First-principles data

According to RPBE, diffusion of the interstitial N along the coincidence interface of NiAl(110) with Si-terminated 3C-SiC(111) (near-coincidence 10:14 cell, rotated through 10.9°, SiC layer under 1.4% and -0.6% in-plane strain) (remark: the same calculation in r2SCAN missed its lab check; an idealized interface) has an energy of the defect at the boundary minus that of the same defect in bulk NiAl of -2.67 eV.